HSE06+MBD-FI run on CuTe₂Cl (space group #64), scheme: MBD-FI, parts: layers finished: HSE06+MBD-FI exfoliation energy = 16.9 meV/Å^2
HSE06+MBD-FI (on r2SCAN+rVV10's structures) run on Sb₂Se₂S (space group #166), scheme: MBD-FI, parts: layers finished: HSE06+MBD-FI exfoliation energy = 13.4 meV/Å^2
HSE06+MBD-FI (on r2SCAN+rVV10's structures) run on MgSn18S41 (space group P1), scheme: MBD-FI, parts: layers finished: HSE06+MBD-FI exfoliation energy = 4.9 meV/Å^2
HSE06+MBD-FI (on r2SCAN+rVV10's structures) run on ordered BiSbTe₀.₅Se₂.₅ (space group #11), scheme: MBD-FI, parts: layers finished: HSE06+MBD-FI exfoliation energy = 11.1 meV/Å^2